Calculations on the (10-10) facet of Zr3Rh2AuAl3 in P-62m (film thickness 12.5 Å) with HSE06 yield a density of states within about 0.2 eV of the Fermi level of 0.411 states/eV per atom.